Simulation summary

[r2SCAN+rVV10] shorted metal-ferroelectric-metal structure of Pca2_1 Hf0.5Zr0.5O2(001) with Ir(110) as top and bottom electrodes, 8 cation planes thick, ordered alloy, fcc Ir strained to fit the film, abrupt single-domain model, polarization counted from cubic fluorite, polarized from bottom to top, with one O moved from the film's outermost layer into the electrode at the top interface, one per 79 Å², neutral cell, planes counted from the interface that the polarization points away from (remark: not checked against measurements; an electrode reconstructed; the defect is spread over several sites): out-of-plane polar cation-anion offset in cation plane 2 = 0.30 Å, out-of-plane polar cation-anion offset in cation plane 3 = 0.31 Å, out-of-plane polar cation-anion offset in cation plane 4 = 0.31 Å, out-of-plane polar cation-anion offset in cation plane 5 = 0.31 Å, out-of-plane polar cation-anion offset in cation plane 6 = 0.32 Å, out-of-plane polar cation-anion offset in cation plane 7 = 0.33 Å
[RPBE on r2SCAN geometries] NiSi (nickel monosilicide) (Pnma), vacancy-assisted Ti migration, on Ni's site, paired with a vacancy of Ni, axes b < a < c (remark: the same calculation in r2SCAN missed its lab check; an upper bound): activation energy of diffusion at a fixed vacancy concentration = 1.73 eV
[PBE0-D3(BJ)] gas-phase reaction SnH(NMe2)3 → Sn(NMe2)3 + H: bond dissociation enthalpy at 298 K = 263.9 kJ/mol, reaction entropy at 298 K and 1 bar = 111 J/(mol K)
[r2SCAN+rVV10] initially bare α-quartz SiO2(0001), closed by siloxane bridges, after adsorbing 3.5 HF per nm², 1.44 nm² cell (remark: a rebuilt layer, which a real surface needn't reach; from a provisional projection): mean ICOHP of the intact back bonds to Si before the modification (lifted surface O bonded to 1 H of the added atoms) = -9.09 eV, mean ICOHP of the intact back bonds to Si after the modification (lifted surface O bonded to 1 H of the added atoms) = -9.47 eV
[LAK on r2SCAN geometries] a-In-Ga-O (cation ratio In:Ga = 1:1), O atom (bonded to 2 Ga; 3.60 Å from the defect) at an O vacancy holding one H (charge +1; as H on metal; the missing O was bonded to 3 In; nearest metals In at 2.0 Å, In at 2.1 Å, In at 2.5 Å, Ga at 3.2 Å and In at 3.5 Å) (remark: such values missed their lab check; a learned potential made the glass): quadrupole coupling C_Q of ¹⁷O = -4.85 MHz
[r2SCAN ΔSCF] underdense amorphous InGaZnO4 of density 5.24 g/cm³, Ga atom (neighbours O at 1.81, 1.82, 1.84 and 1.86 Å; nearest metal In at 3.10 Å), defect-free, quenched sample 8 (remark: not checked against measurements; a learned potential made the glass): core-level Ga 2p binding-energy shift (relative to its element's mean in the defect-free film) = -0.16 eV
[DFT-HSE06] beta-silicon nitride, C substitutional on Si adjacent to H at an interstitial site, net spin 1 μB at charge -2 and 0 μB at charge -3, in a metastable form at charge -2 (remark: one charge is never the lowest (negative U)): transition level above valence band (-2/-3) = 3.77 eV, transition level below conduction band (-2/-3) = 2.00 eV
[r2SCAN+rVV10] Ru/GaSe monolayer with one upper-face Se monovacancy (one Ru atom, no substrate), where it lands from below: Bader charge of Ru = 0.45 e, Hirshfeld moment of Ru = 2.52 μB, net spin moment = 4 μB, shortest Ru-Se distance = 2.56 Å
[DFT-HSE06] γ2′-AuCd (remark: not checked against measurements): product ρλ of resistivity and mean free path (constant mean free path, along a) = 9.02 ×10⁻¹⁶ Ω m², product ρλ of resistivity and mean free path (constant mean free path, along b) = 9.45 ×10⁻¹⁶ Ω m², product ρλ of resistivity and mean free path (constant mean free path, along c) = 9.86 ×10⁻¹⁶ Ω m², product ρλ of resistivity and mean free path (constant mean free path, averaged over directions) = 9.43 ×10⁻¹⁶ Ω m²
[vdW-DF2] AlMe2Cl adsorbed on Ru(0001), with a quarter layer of O in hcp hollows (2×2), coverage 0.99 per nm², intact: shortest bond from adsorbate Al to surface O = 1.87 Å
[ωB97M-V/C-PCM//B3LYP-D4] aqueous reaction Si(OH)F2-NHSiH3 + HF + H3O⁺ (Si–N cleavage, silicon nitride cluster model), 3 further explicit waters, etchant at 1 mol/L, its parts already together, associative path (remark: this method missed its lab check; the change with temperature is unreliable; ωB97M-V's Si-N barriers are far below those from measured etch rates): log10 of the Eyring rate per bond in s⁻¹ (80 °C, 1 mol/L of preassociated etchant) = 3.4
[r2SCAN with HSE06 band edges] B-Ta2O5 (C2/c), C on O's site, on the 8f site with 2 Ta neighbours at a mean 1.92 Å (remark: an unsure finite-size correction; the host's gap is unsure): transition level above valence band (+6/+4) = 2.56 eV, transition level below conduction band (+6/+4) = 2.19 eV
[LC-ωPBE-D3(BJ)/SMD//B3LYP-D4] the aqueous cleavage of the Si-O bond of Si(CH2SiH3)(OH)2-OSiH3 (a cluster model of a low-k film or a silane's monolayer) by acid hydrolysis with H3O⁺, 3 further explicit waters, etchant at 1 mol/L, associative path (remark: this method missed its lab check; probably too high, as the hydronium must stay beside the bond): Gibbs energy of the reactant complex relative to the separated reactants (25 °C) = 35.1 kJ/mol, Gibbs energy of the first transition state relative to the separated reactants (Si-O forms and H transfer, 25 °C) = 99.7 kJ/mol, Gibbs energy of the intermediate relative to the separated reactants (adduct, 25 °C) = 80.8 kJ/mol, Gibbs energy of the second transition state relative to the separated reactants (Si-O breaks and H transfer, 25 °C) = 91.2 kJ/mol, Gibbs energy of the product complex relative to the separated reactants (25 °C) = 52.8 kJ/mol
[r2SCAN on r2SCAN+rVV10 geometries] porous OSG (SiCOH) with CH3/Si = 2/3 (Si27C18O45H54 cell), reaction Si-O + HBr → Si-Br + H-O of one molecule with one Si-O bond, at one 1.61 Å bond picked as typical, with the attacked Si bonded to 4 O, and the leaving O to 2 Si at an angle of 143° to the bond (remark: not checked against measurements; the glass is a bond-switching model): energy of the molecule beside the bond before it reacts (relative to the free gas and the empty glass) = -0.18 eV
[B2GP-PLYP-D3(BJ)//ωB97X-D3(BJ)] gaseous SnMe(NH2)3, name: triamido(methyl)tin (remark: not checked against measurements; the ion is at best metastable): adiabatic electron affinity = -0.18 eV, anion vertical detachment energy = 1.00 eV
[rev-vdW-DF2//r2SCAN+rVV10] bare TiN(100) slab, MoO2Cl2 adsorbed on a full inhibitor layer of butyltrihydroxysilane (bound by Si(nBu)(OH)3 → SiC4H11O3* + ½ H2; 5.6 per nm²), 1.78 nm² cell (remark: not checked against measurements): molecular adsorption energy (negative if bound) = -0.32 eV
[rev-vdW-DF2] Ag in place of one Rh atom 5.2 Å below the Rh(110) surface: height of Ag above the clean surface's top atoms = -5.23 Å, displacement of Ag from the lattice site = 0.00 Å, distance from Ag to the nearest Rh = 2.69 Å, Bader charge of Ag = 0.03 e, largest displacement of a host atom = 0.08 Å
[transition-state theory on r2SCAN+rVV10] C96H54 model of a-C:H at 36 at% H, one triplet O2 molecule (remark: not checked against measurements; the glass is a bond-switching model; the search can miss sites where the gas takes an electron or reacts; uncertain by an order of magnitude or more; a real film may be far more permeable; in some cells a lower path may be missing, or another electronic state may be lower, or the top is approximate, as no saddle converged): log10 of the permeability in mol/(m s Pa) (dilute gas, 200 °C, median over 5 cells) = -29.2, log10 of the permeability in mol/(m s Pa) (dilute gas, 400 °C, median over 5 cells) = -25.0
[detailed balance with unit sticking on r2SCAN+rVV10//rev-vdW-DF2] ZnCl2(ads) on Ir(111) (remark: the same calculation in rev-vdW-DF2 missed its lab check on binding energies): log10 of the desorption rate constant in s⁻¹ (200 °C) = -6.9, log10 of the desorption rate constant in s⁻¹ (300 °C) = -3.0, log10 of the desorption rate constant in s⁻¹ (400 °C) = -0.3
[PBE0-D3(BJ) on r2SCAN+rVV10 geometries] organosilicate glass (SiCOH) with CH2 as a quarter of its bridges (modelled as Si32C16O48H32), one CO2 molecule, at one cell's lowest site, centred 2.76 Å from the nearest atom of the undisturbed glass, closest contact O to H 2.62 Å (remark: not checked against measurements; the glass is a bond-switching model): solution energy (from the free gas, negative if bound) = -0.41 eV
[r2SCAN + transition-state theory with r2SCAN vibrations] Al5Mo (R-3c), native Al interstitial (remark: this method missed its lab check on diffusion in compounds; a lower path may exist): log10 of the defect's own diffusion coefficient in cm²/s at 300 °C (along c) = -6.2
[DFT-HSE06] interstitial O in amorphous In-Ga-Zn oxide (In:Ga:Zn = 1:1:4), mean over 3 sites with 1 In + 3 Zn around the defect's anion, Fermi level at the conduction band minimum, against ½O2 (remark: a learned potential made the glass; not checked against measurements, and a related check on crystals missed): formation energy (charge -2) = -1.26 eV
[r2SCAN+rVV10] Pca2₁ HfO2 with 6.25% La on cation sites, compensated by vacancies on 1.56% of O sites, (111) film at -3% biaxial strain, one quasi-random Hf30La2O63 cell: volume per cation site = 32.83 Å³, mean polar displacement of the anions from their fluorite sites = 0.278 Å, mean in-plane stress (positive if tensile) = -12.2 GPa
[DFT-r2SCAN] amorphous indium gallium zinc oxide with an atomic ratio of In:Ga:Zn = 2:1:1, metal with a share of the trapped electrons at interstitial H (charge -1; with two electrons trapped on metals) (remark: such values missed their lab check, which had only other elements; a learned potential made the glass; most sites may ionize in a larger cell; some sites aren't minima in HSE06; most sites include a lasting rearrangement of the glass; most sites are probably less stable than at charge +1): size of the quadrupole coupling C_Q of ¹¹⁵In (mean over 36 sites where that is In) = 271 MHz, size of the quadrupole coupling C_Q of ¹¹⁵In (lowest of 36 sites where that is In) = 114 MHz, size of the quadrupole coupling C_Q of ¹¹⁵In (highest of 36 sites where that is In) = 519 MHz, scatter (1σ) of the size of the quadrupole coupling C_Q of ¹¹⁵In (over 36 sites where that is In) = 96 MHz, size of the quadrupole coupling C_Q of ¹¹⁵In (mean over the 9 sites where it's bonded to 3 O) = 326 MHz, size of the quadrupole coupling C_Q of ¹¹⁵In (mean over the 20 sites where it's bonded to 4 O) = 259 MHz
[ωB97M-V//ωB97X-D3(BJ)] gas-phase dissociation GaMe2(NiPr2) → GaMe2 + NiPr2 (remark: not checked against measurements): bond dissociation energy at 0 K = 3.35 eV
[DFT-r2SCAN] TiSi2 (titanium disilicide) (Fddd), C54 structure, axes b < a < c, in tension along [001], other stresses relaxed: transverse strain (perpendicular to the load and to [100], at 1% tensile strain) = -0.2 %, transverse strain (perpendicular to the load and to [100], at 2.5% tensile strain) = -0.6 %, transverse strain (perpendicular to the load and to [100], at 5% tensile strain) = -1.1 %, transverse strain (perpendicular to the load and to [100], at 7.5% tensile strain) = -1.5 %
[transition-state theory on r2SCAN+rVV10] bare Cu(111) surface, reaction Hf(OtBu)4 → C16H35HfO4* + H* (by C-H scission; Hf(OtBu)4 = tetrakis(tert-butoxo)hafnium) at a full inhibitor layer of aniline (bound by aniline → C6H6N* + ½ H2; 5.4 per nm²), 1.48 nm² cell, gas at 10 Pa (remark: not checked against measurements; a surface atom is drawn up, over an unknown barrier; from a constrained structure, not a true saddle; with estimated vibrations): log10 of the prefactor of the reaction from the adsorbed state in s⁻¹ (250 °C) = 11.6, log10 of the rate constant of the reaction from the adsorbed state in s⁻¹ (250 °C) = -21.6
[harmonic transition-state theory on RPBE//rev-vdW-DF2] dissociation of adsorbed W(N(CH3)2) into W* and N(CH3)2* on W(110): log10 of the forward rate constant in s⁻¹ (200 °C) = 7.3, log10 of the forward rate constant in s⁻¹ (300 °C) = 8.3, log10 of the forward rate constant in s⁻¹ (400 °C) = 9.0, log10 of the backward rate constant in s⁻¹ (300 °C, per site at unit coverages) = 7.5
[scalar-relativistic PBE0] single gas-phase pair of neutral Be and Ni atoms, lowest electronic state found, classical scattering by the repulsive part of the potential, by centre-of-mass energy (remark: not checked against measurements): momentum-transfer cross section (at 100 eV) = 1.62 Å², momentum-transfer cross section (at 300 eV) = 0.887 Å², momentum-transfer cross section (at 1000 eV) = 0.375 Å², momentum-transfer cross section (at 3000 eV) = 0.150 Å²
[r2SCAN+rVV10//rev-vdW-DF2] reaction Ta(N(CH3)2)N* → Ta(N(CH3)2)* + N* on N-terminated ε-TaN(10-11) (remark: this method puts whole depositions too far uphill): reaction energy (each species adsorbed separately) = 1.15 eV
[HSE06 (partly with r2SCAN force constants) + T-matrix and Boltzmann transport] β-silicon carbide, Li substitutional on Si, neutral, 3 unpaired electrons (remark: the same calculation in r2SCAN missed its lab check; leaves out scattering by the defect's spin or reorientation; may not be converged in the phonon mesh; the change in the bonds probably reaches beyond the atoms calculated; from a small supercell, whose images affect the defect strongly): lattice thermal conductivity at 300 K (1e17 defects/cm³) = 540 W/(m K), lattice thermal conductivity at 300 K (1e18 defects/cm³) = 526 W/(m K), lattice thermal conductivity at 300 K (1e19 defects/cm³) = 436 W/(m K), lattice thermal conductivity at 300 K (1e20 defects/cm³) = 234 W/(m K)
[r2SCAN+rVV10] clean Si0.75Ge0.25(001)-2×1, strained to the lattice of Si (−1.0%), reaction SiH2Cl2(g) → SiHCl2* + H* (dissociative adsorption) at the two atoms of one dimer (bare Si and bare Si), 2.36 nm² cell (remark: this method missed its lab check on barriers; one random arrangement of the alloy): activation barrier (from the adsorbed state) = 0.32 eV, transition-state energy (relative to the separated reactants) = -0.08 eV, reverse barrier = 2.33 eV, overall barrier (largest rise from any state to a later one) = 0.32 eV